gas-phase protolysis Mo(CH2CHCH2)Cp(CO)2 + HCOOH → Mo(HCOO)Cp(CO)2 + CH3CHCH2 | transition-state theory with Eckart tunneling on ωB97M-V//ωB97X-D3(BJ) (remark: this method missed its lab check on rates; a lower saddle may exist) | log10 of the rate constant in cm³ molecule⁻¹ s⁻¹ (100 °C, high-pressure limit) -30.5 | log10 of the rate constant in cm³ molecule⁻¹ s⁻¹ (200 °C, high-pressure limit) -27.1 | log10 of the rate constant in cm³ molecule⁻¹ s⁻¹ (300 °C, high-pressure limit) -24.8 | log10 of the rate constant in cm³ molecule⁻¹ s⁻¹ (400 °C, high-pressure limit) -23.2
metathesis reaction TaI5 + SiH2Cl2 → TaHI4 + SiHCl2I in the gas phase | transition-state theory with Eckart tunneling on PW6B95-D3(BJ)//ωB97X-D3(BJ) (remark: not checked against measurements) | log10 of the rate constant in cm³ molecule⁻¹ s⁻¹ (100 °C, high-pressure limit) -22.9 | log10 of the rate constant in cm³ molecule⁻¹ s⁻¹ (200 °C, high-pressure limit) -21.4 | log10 of the rate constant in cm³ molecule⁻¹ s⁻¹ (300 °C, high-pressure limit) -20.4 | log10 of the rate constant in cm³ molecule⁻¹ s⁻¹ (400 °C, high-pressure limit) -19.6
homogeneous gas-phase silylation step AlH(CH3)2 + Si2H6 → AlH(SiH3)(CH3) + SiH3CH3 | transition-state theory with Eckart tunneling on CCSD(T)//ωB97X-D3(BJ) (remark: not checked against measurements) | log10 of the rate constant in cm³ molecule⁻¹ s⁻¹ (100 °C, high-pressure limit) -35.1 | log10 of the rate constant in cm³ molecule⁻¹ s⁻¹ (200 °C, high-pressure limit) -30.9 | log10 of the rate constant in cm³ molecule⁻¹ s⁻¹ (300 °C, high-pressure limit) -28.1 | log10 of the rate constant in cm³ molecule⁻¹ s⁻¹ (400 °C, high-pressure limit) -26.1
gas-phase abstraction Rh(EtCp)(chd) + H → Rh(cyclo[C(CH2CH2)CHCHCHCH])(chd) + H2, chd: 1,3-cyclohexadiene | transition-state theory with Eckart tunneling on ωB97M-V//ωB97X-D3(BJ) (remark: not checked against measurements; the pair may be trapped as a complex) | log10 of the rate constant in cm³ molecule⁻¹ s⁻¹ (100 °C, high-pressure limit) -16.3 | log10 of the rate constant in cm³ molecule⁻¹ s⁻¹ (200 °C, high-pressure limit) -15.2 | log10 of the rate constant in cm³ molecule⁻¹ s⁻¹ (300 °C, high-pressure limit) -14.4 | log10 of the rate constant in cm³ molecule⁻¹ s⁻¹ (400 °C, high-pressure limit) -13.9
gas-phase addition reaction of MoO2Cl2 with Si2H6 giving MoO(SiH3O)(SiH3)Cl2 | transition-state theory with Eckart tunneling on PBE0-D3(BJ)//ωB97X-D3(BJ) (remark: not checked against measurements; may be far slower at low pressure) | log10 of the rate constant in cm³ molecule⁻¹ s⁻¹ (100 °C, high-pressure limit) -31.8 | log10 of the rate constant in cm³ molecule⁻¹ s⁻¹ (200 °C, high-pressure limit) -28.2 | log10 of the rate constant in cm³ molecule⁻¹ s⁻¹ (300 °C, high-pressure limit) -25.9 | log10 of the rate constant in cm³ molecule⁻¹ s⁻¹ (400 °C, high-pressure limit) -24.2
metathesis reaction Nb(CH3)3Cl2 + SiH2Cl2 → Nb(CH3)2Cl3 + SiH2ClCH3 in the gas phase | transition-state theory with Eckart tunneling on PW6B95-D3(BJ)//ωB97X-D3(BJ) (remark: not checked against measurements) | log10 of the rate constant in cm³ molecule⁻¹ s⁻¹ (100 °C, high-pressure limit) -34.5 | log10 of the rate constant in cm³ molecule⁻¹ s⁻¹ (200 °C, high-pressure limit) -30.4 | log10 of the rate constant in cm³ molecule⁻¹ s⁻¹ (300 °C, high-pressure limit) -27.8 | log10 of the rate constant in cm³ molecule⁻¹ s⁻¹ (400 °C, high-pressure limit) -25.9
gas-phase oxidative addition Rh(acac) + N2H4 → Rh(acac)(NH2)2, acac: acetylacetonate | transition-state theory with Eckart tunneling on PBE0-D3(BJ)//ωB97X-D3(BJ) (remark: the same calculation in ωB97M-V missed its lab check on rates; a ground state's spin is unsure; may be far slower at low pressure) | log10 of the rate constant in cm³ molecule⁻¹ s⁻¹ (100 °C, high-pressure limit) -15.2 | log10 of the rate constant in cm³ molecule⁻¹ s⁻¹ (200 °C, high-pressure limit) -15.0 | log10 of the rate constant in cm³ molecule⁻¹ s⁻¹ (300 °C, high-pressure limit) -14.8 | log10 of the rate constant in cm³ molecule⁻¹ s⁻¹ (400 °C, high-pressure limit) -14.7
homogeneous gas-phase silylation step RhCl(PF3)2 + SiH2Cl2 → Rh(SiHCl2)(PF3)2 + HCl | transition-state theory with Eckart tunneling on ωB97M-V//ωB97X-D3(BJ) (remark: not checked against measurements; overstated, as the saddle lies below the reactants) | log10 of the rate constant in cm³ molecule⁻¹ s⁻¹ (100 °C, high-pressure limit) -14.8 | log10 of the rate constant in cm³ molecule⁻¹ s⁻¹ (200 °C, high-pressure limit) -14.8 | log10 of the rate constant in cm³ molecule⁻¹ s⁻¹ (300 °C, high-pressure limit) -14.8 | log10 of the rate constant in cm³ molecule⁻¹ s⁻¹ (400 °C, high-pressure limit) -14.8
gas-phase protolysis MoCp(CO)2(NO) + HI → MoI(CO)2(NO) + CpH | transition-state theory with Eckart tunneling on r2SCAN-D4//ωB97X-D3(BJ) (remark: the same calculation in ωB97M-V missed its lab check on rates) | log10 of the rate constant in cm³ molecule⁻¹ s⁻¹ (100 °C, high-pressure limit) -25.2 | log10 of the rate constant in cm³ molecule⁻¹ s⁻¹ (200 °C, high-pressure limit) -22.9 | log10 of the rate constant in cm³ molecule⁻¹ s⁻¹ (300 °C, high-pressure limit) -21.3 | log10 of the rate constant in cm³ molecule⁻¹ s⁻¹ (400 °C, high-pressure limit) -20.2
homogeneous gas-phase silylation step SiBr4 + SiH4 → SiH3SiBr3 + HBr | transition-state theory with Eckart tunneling on ωB97M-V//ωB97X-D3(BJ) (remark: not checked against measurements) | log10 of the rate constant in cm³ molecule⁻¹ s⁻¹ (100 °C, high-pressure limit) -48.4 | log10 of the rate constant in cm³ molecule⁻¹ s⁻¹ (200 °C, high-pressure limit) -40.8 | log10 of the rate constant in cm³ molecule⁻¹ s⁻¹ (300 °C, high-pressure limit) -35.8 | log10 of the rate constant in cm³ molecule⁻¹ s⁻¹ (400 °C, high-pressure limit) -32.2
homogeneous gas-phase silylation step Rh(CH2CHCH2)3 + Si2H6 → Rh(CH2CHCH2)2(SiH3) + SiH3CH2CHCH2 | transition-state theory with Eckart tunneling on PW6B95-D3(BJ)//ωB97X-D3(BJ) (remark: not checked against measurements) | log10 of the rate constant in cm³ molecule⁻¹ s⁻¹ (100 °C, high-pressure limit) -20.9 | log10 of the rate constant in cm³ molecule⁻¹ s⁻¹ (200 °C, high-pressure limit) -19.7 | log10 of the rate constant in cm³ molecule⁻¹ s⁻¹ (300 °C, high-pressure limit) -18.9 | log10 of the rate constant in cm³ molecule⁻¹ s⁻¹ (400 °C, high-pressure limit) -18.4
the gas-phase addition MoOCl4 + NH3 → Mo(NH2)(OH)Cl4 | transition-state theory with Eckart tunneling on CCSD(T)//ωB97X-D3(BJ) (remark: not checked against measurements; may be far slower at low pressure; its basis overbinds saddles with such heavy atoms, so the barrier is probably too low) | log10 of the rate constant in cm³ molecule⁻¹ s⁻¹ (100 °C, high-pressure limit) -35.3 | log10 of the rate constant in cm³ molecule⁻¹ s⁻¹ (200 °C, high-pressure limit) -30.7 | log10 of the rate constant in cm³ molecule⁻¹ s⁻¹ (300 °C, high-pressure limit) -27.7 | log10 of the rate constant in cm³ molecule⁻¹ s⁻¹ (400 °C, high-pressure limit) -25.5
metathesis reaction SiH2Cl2 + SiH2I2 → SiHCl2I + SiH3I in the gas phase | transition-state theory with Eckart tunneling on PBE0-D3(BJ)//ωB97X-D3(BJ) (remark: not checked against measurements) | log10 of the rate constant in cm³ molecule⁻¹ s⁻¹ (100 °C, high-pressure limit) -36.5 | log10 of the rate constant in cm³ molecule⁻¹ s⁻¹ (200 °C, high-pressure limit) -31.9 | log10 of the rate constant in cm³ molecule⁻¹ s⁻¹ (300 °C, high-pressure limit) -28.8 | log10 of the rate constant in cm³ molecule⁻¹ s⁻¹ (400 °C, high-pressure limit) -26.7
homogeneous gas-phase silylation step ZrCl4 + SiHCl3 → Zr(SiCl3)Cl3 + HCl | transition-state theory with Eckart tunneling on r2SCAN-D4//ωB97X-D3(BJ) (remark: not checked against measurements) | log10 of the rate constant in cm³ molecule⁻¹ s⁻¹ (100 °C, high-pressure limit) -40.2 | log10 of the rate constant in cm³ molecule⁻¹ s⁻¹ (200 °C, high-pressure limit) -34.8 | log10 of the rate constant in cm³ molecule⁻¹ s⁻¹ (300 °C, high-pressure limit) -31.2 | log10 of the rate constant in cm³ molecule⁻¹ s⁻¹ (400 °C, high-pressure limit) -28.6
the gas-phase oxidative addition MoCp2 + CH3OH → MoH(CH3O)Cp2 | transition-state theory with Eckart tunneling on r2SCAN-D4//ωB97X-D3(BJ) (remark: the same calculation in ωB97M-V missed its lab check on rates; needs a change of spin, so may be far slower; may be far slower at low pressure) | log10 of the rate constant in cm³ molecule⁻¹ s⁻¹ (100 °C, singlet path, high-pressure limit) -19.2 | log10 of the rate constant in cm³ molecule⁻¹ s⁻¹ (200 °C, singlet path, high-pressure limit) -18.5 | log10 of the rate constant in cm³ molecule⁻¹ s⁻¹ (300 °C, singlet path, high-pressure limit) -17.9 | log10 of the rate constant in cm³ molecule⁻¹ s⁻¹ (400 °C, singlet path, high-pressure limit) -17.4
gas-phase addition reaction of MoO2Cl2 with NH3 giving Mo(NH2O)(OH)Cl2 | transition-state theory with Eckart tunneling on PBE0-D3(BJ)//ωB97X-D3(BJ) (remark: not checked against measurements; spin-contaminated; part of the path wasn't followed, so the barrier may be higher; needs a change of spin, so may be far slower; may be far slower at low pressure) | log10 of the rate constant in cm³ molecule⁻¹ s⁻¹ (100 °C, singlet path, high-pressure limit) -54.9 | log10 of the rate constant in cm³ molecule⁻¹ s⁻¹ (200 °C, singlet path, high-pressure limit) -46.2 | log10 of the rate constant in cm³ molecule⁻¹ s⁻¹ (300 °C, singlet path, high-pressure limit) -40.5 | log10 of the rate constant in cm³ molecule⁻¹ s⁻¹ (400 °C, singlet path, high-pressure limit) -36.5
the gas-phase reaction Al(CH3CH(CH3)O)(CH3)2 + B(OH)(OSiH3)2 → Al(OB(OSiH3)2)(CH3CH(CH3)O)(CH3) + CH4, second reactant: a molecular model of boron's hydroxyl; surface modeled: silica | transition-state theory with Eckart tunneling on ωB97M-V//ωB97X-D3(BJ) (remark: not checked against measurements; overstated, as the saddle lies below the reactants) | log10 of the rate constant in cm³ molecule⁻¹ s⁻¹ (100 °C, high-pressure limit) -16.1 | log10 of the rate constant in cm³ molecule⁻¹ s⁻¹ (200 °C, high-pressure limit) -16.4 | log10 of the rate constant in cm³ molecule⁻¹ s⁻¹ (300 °C, high-pressure limit) -16.5 | log10 of the rate constant in cm³ molecule⁻¹ s⁻¹ (400 °C, high-pressure limit) -16.6
gas-phase protolysis Ni(CH2CHCH2)Cp + N2H4 → Ni(CH2CHCH2)(NH2NH) + CpH | transition-state theory with Eckart tunneling on r2SCAN-D4//ωB97X-D3(BJ) (remark: the same calculation in ωB97M-V missed its lab check on rates) | log10 of the rate constant in cm³ molecule⁻¹ s⁻¹ (100 °C, high-pressure limit) -26.5 | log10 of the rate constant in cm³ molecule⁻¹ s⁻¹ (200 °C, high-pressure limit) -23.9 | log10 of the rate constant in cm³ molecule⁻¹ s⁻¹ (300 °C, high-pressure limit) -22.2 | log10 of the rate constant in cm³ molecule⁻¹ s⁻¹ (400 °C, high-pressure limit) -20.9
gas-phase reaction MoOF4 + Si(OH)(CH3)(OSiH3)2 → MoO(OSi(CH3)(OSiH3)2)F3 + HF, second reactant: a molecular model of a silanol beside a methyl; surface modeled: a low-k organosilicate | transition-state theory with Eckart tunneling on ωB97M-V//ωB97X-D3(BJ) (ωB97X-V for some structures) (remark: not checked against measurements) | log10 of the rate constant in cm³ molecule⁻¹ s⁻¹ (100 °C, high-pressure limit) -16.5 | log10 of the rate constant in cm³ molecule⁻¹ s⁻¹ (200 °C, high-pressure limit) -16.4 | log10 of the rate constant in cm³ molecule⁻¹ s⁻¹ (300 °C, high-pressure limit) -16.3 | log10 of the rate constant in cm³ molecule⁻¹ s⁻¹ (400 °C, high-pressure limit) -16.2
the gas-phase reaction Al(CH3)3 + Si(OCH3)(OSiH3)3 → Al(CH3O)(CH3)2 + Si(CH3)(OSiH3)3, second reactant: a molecular model of a methoxy group; surface modeled: silica | transition-state theory with Eckart tunneling on PBE0-D3(BJ)//ωB97X-D3(BJ) (remark: not checked against measurements) | log10 of the rate constant in cm³ molecule⁻¹ s⁻¹ (100 °C, high-pressure limit) -20.1 | log10 of the rate constant in cm³ molecule⁻¹ s⁻¹ (200 °C, high-pressure limit) -19.5 | log10 of the rate constant in cm³ molecule⁻¹ s⁻¹ (300 °C, high-pressure limit) -19.0 | log10 of the rate constant in cm³ molecule⁻¹ s⁻¹ (400 °C, high-pressure limit) -18.6
metathesis reaction MoO2Cl2 + SiH(CH3)3 → MoH(O)2Cl + SiCl(CH3)3 in the gas phase | transition-state theory with Eckart tunneling on PBE0-D3(BJ)//ωB97X-D3(BJ) (remark: not checked against measurements) | log10 of the rate constant in cm³ molecule⁻¹ s⁻¹ (100 °C, high-pressure limit) -24.9 | log10 of the rate constant in cm³ molecule⁻¹ s⁻¹ (200 °C, high-pressure limit) -22.8 | log10 of the rate constant in cm³ molecule⁻¹ s⁻¹ (300 °C, high-pressure limit) -21.4 | log10 of the rate constant in cm³ molecule⁻¹ s⁻¹ (400 °C, high-pressure limit) -20.4
metathesis reaction BBr3 + Si2H6 → BHBr2 + SiH3SiH2Br in the gas phase | transition-state theory with Eckart tunneling on r2SCAN-D4//ωB97X-D3(BJ) (remark: not checked against measurements) | log10 of the rate constant in cm³ molecule⁻¹ s⁻¹ (100 °C, high-pressure limit) -25.4 | log10 of the rate constant in cm³ molecule⁻¹ s⁻¹ (200 °C, high-pressure limit) -23.0 | log10 of the rate constant in cm³ molecule⁻¹ s⁻¹ (300 °C, high-pressure limit) -21.5 | log10 of the rate constant in cm³ molecule⁻¹ s⁻¹ (400 °C, high-pressure limit) -20.4
vapor-phase abstraction reaction of RhCl3 with hydrogen atoms producing RhCl2 and HCl | transition-state theory with Eckart tunneling on PW6B95-D3(BJ)//ωB97X-D3(BJ) (remark: not checked against measurements; in ωB97M-V at 300 °C it's limited by collisions, so only an upper bound; a ground state's spin is unsure; needs a change of spin, so may be far slower; overstated, as the saddle lies below the reactants) | log10 of the rate constant in cm³ molecule⁻¹ s⁻¹ (100 °C, doublet path, high-pressure limit) -8.7 | log10 of the rate constant in cm³ molecule⁻¹ s⁻¹ (200 °C, doublet path, high-pressure limit) -8.6 | log10 of the rate constant in cm³ molecule⁻¹ s⁻¹ (300 °C, doublet path, high-pressure limit) -8.6 | log10 of the rate constant in cm³ molecule⁻¹ s⁻¹ (400 °C, doublet path, high-pressure limit) -8.5
the gas-phase reaction C6H5NH2 + Si(CH3)(OSiH3)3 → CH4 + Si(OSiH3)3(NHC6H5), second reactant: a molecular model of a methyl; surface modeled: a low-k organosilicate | transition-state theory with Eckart tunneling on PBE0-D3(BJ)//ωB97X-D3(BJ) (remark: not checked against measurements) | log10 of the rate constant in cm³ molecule⁻¹ s⁻¹ (100 °C, high-pressure limit) -43.3 | log10 of the rate constant in cm³ molecule⁻¹ s⁻¹ (200 °C, high-pressure limit) -37.9 | log10 of the rate constant in cm³ molecule⁻¹ s⁻¹ (300 °C, high-pressure limit) -34.2 | log10 of the rate constant in cm³ molecule⁻¹ s⁻¹ (400 °C, high-pressure limit) -31.6
the gas-phase reaction HfCl4 + cyclo[NHSiH2NHSiH2] → Hf(cyclo[NSiH2NHSiH2])Cl3 + HCl, second reactant: a molecular model of a silazane ring of two Si; surface modeled: silicon nitride | transition-state theory with Eckart tunneling on CCSD(T)//ωB97X-D3(BJ) (remark: not checked against measurements; a structure keeps a stray imaginary mode; its basis overbinds saddles with such heavy atoms, so the barrier is probably too low) | log10 of the rate constant in cm³ molecule⁻¹ s⁻¹ (100 °C, high-pressure limit) -20.3 | log10 of the rate constant in cm³ molecule⁻¹ s⁻¹ (200 °C, high-pressure limit) -19.1 | log10 of the rate constant in cm³ molecule⁻¹ s⁻¹ (300 °C, high-pressure limit) -18.3 | log10 of the rate constant in cm³ molecule⁻¹ s⁻¹ (400 °C, high-pressure limit) -17.7
gas-phase reaction SiCl3(CH2CH2CH3) + Si(O)(OSiH3)3 → SiCl3(CH2CHCH3) + Si(OH)(OSiH3)3, second reactant: a molecular model of a non-bridging oxygen, which is an Si-O radical; surface modeled: silica | transition-state theory with Eckart tunneling on PBE0-D3(BJ)//ωB97X-D3(BJ) (remark: not checked against measurements; a lower saddle may exist; overstated, as the saddle lies below the reactants) | log10 of the rate constant in cm³ molecule⁻¹ s⁻¹ (100 °C, high-pressure limit) -13.4 | log10 of the rate constant in cm³ molecule⁻¹ s⁻¹ (200 °C, high-pressure limit) -14.3 | log10 of the rate constant in cm³ molecule⁻¹ s⁻¹ (300 °C, high-pressure limit) -14.8 | log10 of the rate constant in cm³ molecule⁻¹ s⁻¹ (400 °C, high-pressure limit) -15.1
gas-phase reaction of Ru(CH2CHCH2)2 with SiH2Cl2 giving the oxidative-addition product RuH(CH2CHCH2)2(SiHCl2) | transition-state theory with Eckart tunneling on ωB97M-V//ωB97X-D3(BJ) (remark: this method missed its lab check on rates; in ωB97M-V at 300 °C it's limited by collisions, so only an upper bound; overstated, as the saddle lies below the reactants; may be far slower at low pressure) | log10 of the rate constant in cm³ molecule⁻¹ s⁻¹ (100 °C, high-pressure limit) -9.6 | log10 of the rate constant in cm³ molecule⁻¹ s⁻¹ (200 °C, high-pressure limit) -9.5 | log10 of the rate constant in cm³ molecule⁻¹ s⁻¹ (300 °C, high-pressure limit) -9.5 | log10 of the rate constant in cm³ molecule⁻¹ s⁻¹ (400 °C, high-pressure limit) -9.4
vapor-phase abstraction reaction of NbF5 with hydrogen atoms producing NbF4 and HF | transition-state theory with Eckart tunneling on PW6B95-D3(BJ)//ωB97X-D3(BJ) (remark: not checked against measurements) | log10 of the rate constant in cm³ molecule⁻¹ s⁻¹ (100 °C, high-pressure limit) -18.3 | log10 of the rate constant in cm³ molecule⁻¹ s⁻¹ (200 °C, high-pressure limit) -16.6 | log10 of the rate constant in cm³ molecule⁻¹ s⁻¹ (300 °C, high-pressure limit) -15.5 | log10 of the rate constant in cm³ molecule⁻¹ s⁻¹ (400 °C, high-pressure limit) -14.8
the gas-phase ligand exchange WCl5 + Si2H6 → WHCl4 + SiH3SiH2Cl | transition-state theory with Eckart tunneling on ωB97M-V//ωB97X-D3(BJ) (remark: not checked against measurements; strong spin-orbit coupling is left out) | log10 of the rate constant in cm³ molecule⁻¹ s⁻¹ (100 °C, high-pressure limit) -22.0 | log10 of the rate constant in cm³ molecule⁻¹ s⁻¹ (200 °C, high-pressure limit) -20.4 | log10 of the rate constant in cm³ molecule⁻¹ s⁻¹ (300 °C, high-pressure limit) -19.3 | log10 of the rate constant in cm³ molecule⁻¹ s⁻¹ (400 °C, high-pressure limit) -18.6
the gas-phase oxidative addition MoCl4 + H2O → MoH(OH)Cl4 | transition-state theory with Eckart tunneling on r2SCAN-D4//ωB97X-D3(BJ) (remark: the same calculation in ωB97M-V missed its lab check on rates; needs a change of spin, so may be far slower; may be far slower at low pressure) | log10 of the rate constant in cm³ molecule⁻¹ s⁻¹ (100 °C, singlet path, high-pressure limit) -37.8 | log10 of the rate constant in cm³ molecule⁻¹ s⁻¹ (200 °C, singlet path, high-pressure limit) -32.7 | log10 of the rate constant in cm³ molecule⁻¹ s⁻¹ (300 °C, singlet path, high-pressure limit) -29.3 | log10 of the rate constant in cm³ molecule⁻¹ s⁻¹ (400 °C, singlet path, high-pressure limit) -26.8
the gas-phase ligand exchange Ni(CH2CHCH2)Cp + SiH2Cl2 → NiCpCl + SiH2ClCH2CHCH2 | transition-state theory with Eckart tunneling on PBE0-D3(BJ)//ωB97X-D3(BJ) (remark: not checked against measurements; needs a change of spin, so may be far slower) | log10 of the rate constant in cm³ molecule⁻¹ s⁻¹ (100 °C, triplet path, high-pressure limit) -24.2 | log10 of the rate constant in cm³ molecule⁻¹ s⁻¹ (200 °C, triplet path, high-pressure limit) -22.2 | log10 of the rate constant in cm³ molecule⁻¹ s⁻¹ (300 °C, triplet path, high-pressure limit) -20.8 | log10 of the rate constant in cm³ molecule⁻¹ s⁻¹ (400 °C, triplet path, high-pressure limit) -19.8
gas-phase ligand exchange Ni(acac)2 + BH3 → NiH(acac) + BH2OC(CH3)(CHC(CH3)(O)), acac: acetylacetonate | transition-state theory with Eckart tunneling on PBE0-D3(BJ)//ωB97X-D3(BJ) (remark: not checked against measurements; a ground state's spin is unsure) | log10 of the rate constant in cm³ molecule⁻¹ s⁻¹ (100 °C, high-pressure limit) -17.6 | log10 of the rate constant in cm³ molecule⁻¹ s⁻¹ (200 °C, high-pressure limit) -16.8 | log10 of the rate constant in cm³ molecule⁻¹ s⁻¹ (300 °C, high-pressure limit) -16.2 | log10 of the rate constant in cm³ molecule⁻¹ s⁻¹ (400 °C, high-pressure limit) -15.8